formula  space group  system  functional  density of states within about 0.4 eV of the Fermi energy [states/eV per atom]
TiHf₂Se₂Te₄  -  neutral Te vacancy (next to 1 Hf and 2 Ti) in a sheet, supercell size: 27 atoms  HSE  0.185
ZrSc₃  P6̄m2  Na replacing Zr, sublattice concentration 1/9  vdW-DF2  1.619